Sr3Ga2P4 (C2/c): calculated and measured properties

Density
- calculated, r²SCAN+U: 3.89 g/cm³
- calculated, r²SCAN+rVV10: 3.94 g/cm³
- calculated, HSE06 hybrid DFT: 3.89 g/cm³
- calculated, r2SCAN meta-GGA: 3.89 g/cm³
- measured: 3.931 g/cm³ (monoclinic, single crystal, 200 K, X-ray density)